Computed values

With DFT (r2SCAN), we obtain for triclinic AsFeO48Si22 in P1 a ΔH_f of -2.87 eV atom⁻¹.
With DFT (r2SCAN), we obtain for monoclinic Cu3Ge3Hf4Ir2ScSn2 in C2 a magnetic moment per atom of 0.00 μB per atom.
Calculations on monoclinic N15Zr13 in C2/m with DFT (r2SCAN) yield a modulus of rigidity of 115 GPa and a Young's modulus (Y) of 287 GPa.
With r2SCAN+U, we obtain for a neutral V(O) center in monoclinic Fe5O21Sr9W in C2/m a total magnetic moment difference (cell with one vacancy minus perfect cell) of 2 Bohr magnetons.
With r2SCAN+rVV10, against HSE06's band edges, we obtain for Zr on Ta's site in TaOI3 in C2/m a depth of the impurity acceptor level above the top of the valence band of 0.09 eV and a deepest defect level measured from the nearest band edge of 0.09 eV.
With DFT (r2SCAN), we obtain for orthorhombic Co12InN3Zn3 in Amm2 a magnetic moment per atom of 0.79 μB per atom.
Calculations on rhombohedral AsSbTe3 in R3m with rev-vdW-DF2 yield a vacuum level difference across the freestanding monolayer of 0.11 eV.
Calculations on Lu12Zr10O34(BO4)(PO4) in Cm with DFT (r2SCAN) yield a theoretical density of 6.26 g/cm3, a formation energy with respect to competing phases of 159 meV/atom and a cohesion energy of 7.17 eV atom⁻¹.
With r2SCAN+rVV10, we obtain for rhombohedral FLaO12Rb2Sb4 in R-3 a magnetic moment per atom of 0.00 μB per atom.
With r2SCAN+rVV10, we obtain for tetragonal AgAlMgTe4Zn in I-4 a ΔH_f of -0.58 eV atom⁻¹.
Calculations on hexagonal gadolinium sesquioxide in P63mc with r2SCAN+rVV10 (remark: the magnetic order is undecided) yield a magnetic moment per atom of 0.00 μB per atom.
Calculations on CsTaF6 in R-3 with DFT (r2SCAN) yield a bulk modulus B_0 of 14 GPa.
Calculations on triclinic Fe5H7O48PbS12 in P1 with r2SCAN+U+rVV10 yield a ΔH_f of -1.46 eV atom⁻¹.
With hybrid DFT (HSE06), we obtain for monoclinic AlCaGeO6Y in Pc a calculated E_g (direct) of 6.47 eV, a theoretical density of 5.26 g/cm3 and a formation energy with respect to competing phases of 65 meV/atom.
With DFT (r2SCAN), we obtain for rhombohedral KLaO8SrV2 in R3m a magnetic moment per atom of 0.00 μB per atom.
With DFT (r2SCAN), we obtain for the (110) surface plane of orthorhombic B2Ru2Th in Fddd a surface energy of 1.98 J/m^2.
With r2SCAN+rVV10, we obtain for the (010) surface plane of triclinic Al2CsGa3Se9Te3Zn4 in P1 a surface energy of 0.50 J/m^2.
With hybrid DFT (HSE06), we obtain for monoclinic Al7CuGeP8S8Zn7 in Cm a magnetic moment per atom of 0.00 μB per atom.
Calculations on the (210) surface plane of cubic La4MgNi in F-43m (nonmagnetic calculation) with DFT (r2SCAN) yield a surface energy of 0.88 J/m^2.
With hybrid DFT (HSE06), we obtain for MgBe7Si8N16 in P1 a calculated E_g of 6.49 eV.
With DFT (r2SCAN), we obtain for orthorhombic ordered Ba0.5Ca0.5Sn in Pmn21 a bulk modulus B_0 of 35 GPa.
Calculations on the (001) surface plane of tetragonal Al3GeIr4K in P4/nmm with r2SCAN+rVV10 yield a work function of 2.17 eV.
Calculations on monoclinic As2MgO6 in C2/c with hybrid DFT (HSE06) yield a calculated E_g of 5.19 eV.
With r2SCANh, we obtain for rhombohedral tristrontium tungstate in R-3 a ΔH_f of -2.95 eV atom⁻¹.